Computed values

TiV3 (Fm-3m) / PBEsol+DMFT / calculated band gap 0.00 eV
Zr2LiS4 (P2/m) / DFT-r2SCAN / phonon-limited resistivity at 300 K 79.8 μΩ cm
Nb4B2SnSe (P-6m2), in the Nb4B2SnS lattice / DFT-PBEsol (remark: without LO-TO splitting) / highest zone-center phonon frequency 675 cm-1
NbV5 (P-3m1) / DFT-HSE06 / density of states within about 0.2 eV of the Fermi level 1.091 states/eV per atom
Hf2W3Mn (R-3m), in the Hf2Cr3Mn lattice / MACE-MPA-0 (machine-learned potential) / lowest optical phonon at the zone centre (negative if imaginary) 90.32 cm⁻¹
Zn2STe (P3m1) / Stillinger-Weber (force field) (remark: without LO-TO splitting) / highest zone-center phonon frequency 439 cm-1
Ag2PbSe2Te (Cmc21), on the lattice of Ag2SnSe2Te / DFT-r2SCAN / density of states within about 0.4 eV of the Fermi level 0.347 states/eV per atom
tetragonal ZrO2, P = 5 GPa / DFT-r2SCAN / lattice constant a 3.580 Å / lattice constant c 5.161 Å / density 6.187 g/cm³ / mean distance to the nearest neighbour 2.076 Å / shortest distance from O to its first shell of neighbours 2.076 Å / longest distance from O to its first shell of neighbours 2.076 Å; vs expt.: ZrO2 (tetragonal, P42/nmc) at ambient pressure: a = 5.11 Å (face-centred fluorite-type cell), density 6.1 g/cm³ (theoretical density)
P8SeS3 (P1) / r2SCAN+D3(BJ) / calculated band gap 0.58 eV
CsKZrF6 (P312) / PET-MAD-S 1.6 (machine-learned potential) / volume 23.1 Å³/atom
Ag2FeInO4 (C2/m) / rev-vdW-DF2+U / largest spin moment on one atom 4.313 μB
PbGe2Br6 (C2/m) / LAK (remark: doubtful: it includes the strain energy of another functional's geometry) / formation energy -0.85 eV/atom
MgCO3 (P321), +2% [0001] uniaxial strain, lateral dimensions fixed / DFT-HSE06 / calculated smallest direct gap 7.176 eV
Pb2CdS3 (Immm) / DFT-PBEsol (remark: doubtful) / mean electron effective mass 0.19 m_e
Hf3SSe4Te (P3m1), [11-20] axis strained uniaxially by +1% / vdW-DF2 / density of states within about 0.2 eV of the Fermi level 0.179 states/eV per atom
La4Ag3Zn (P4/mmm) / DFT-r2SCAN (remark: without LO-TO splitting) / highest zone-center phonon frequency 116 cm-1
RhPdO2 delafossite / DFT-PBEsol / volume 11.8 Å³/atom
LaInTe2 (R3m), [11-20] axis strained uniaxially by +2% / DFT-r2SCAN / lattice constant c 24.55 Å / density 5.491 g/cm³ / mean distance to the nearest neighbour 3.272 Å / shortest distance from Te to its first shell of neighbours 3.214 Å / longest distance from Te to its first shell of neighbours 3.629 Å / mean transverse strain -0.630 %
Sr2TlInBr2Cl4 (P1) / DFT-r2SCAN / static dielectric constant 13.3
Sc2HfNbGe2 (P-4m2), on the lattice of Sc2TiNbGe2 / LAK / density of states within about 0.2 eV of the Fermi level 0.677 states/eV per atom
HgMg4SSe4 (R3m) / DFT-HSE06 / calculated smallest direct gap 1.704 eV
InP, [110], [001] shear strain component = +2.4% / rMS-RPBEl / calculated smallest direct gap 0.723 eV; vs expt.: unstrained InP (zincblende, F-43m): band gap 1.34 eV (300 K, direct)
MgCdZn3Se5 (Imm2) / r2SCAN+rVV10 / volume 24.3 Å³/atom
Cl (P2_1/c) / HSE06+D3(BJ) (remark: doubtful: it relaxed to a cell whose proportions differ from the given one's by over 8%) / lowest optical phonon at the zone centre (negative if imaginary) 55.50 cm⁻¹
ramsdellite TiO2 (Pnma), +2.4% biaxial strain in the (100) plane / DFT-HSE06 / calculated smallest direct gap 4.150 eV / energy relative to the unstrained cell 9.474 meV/atom / mean in-plane stress, positive in tension 5.360 GPa; vs expt.: unstrained TiO2 (anatase, I41/amd): smallest direct gap 3.5 eV
CrNiSe2 (P-31m) / PET-OMat-S (machine-learned potential) (remark: not the ground state) / lowest optical phonon at the zone centre (negative if imaginary) 60.91 cm⁻¹
ZnPt2In (Pmm2), under biaxial strain of -0.5% in the (010) plane / r2SCAN+SOC / volume 15.9 Å³/atom
stannite-type Cu2CdSiTe4, +1.5% biaxial (001) strain at constant perpendicular cell length / DFT-PBEsol / calculated band gap 0.25 eV
V3Ag4 (P6/mmm) / DFT-HSE06 / density of states within about 0.2 eV of the Fermi level 0.471 states/eV per atom
Li2MgGeSeS3 (P1) / DFT-PBEsol / transverse speed of sound in a polycrystal 2.351 km/s / elastic Debye temperature 282.4 K
Ba2SrMoO6 (Fm-3m) / DFT-r2SCAN / mean electron effective mass 0.84 m_e
MgRuGa (Pmmm), +2.4% biaxial strain in the (100) plane / MACE-MPA-0 (machine-learned potential) / volume 19.1 Å³/atom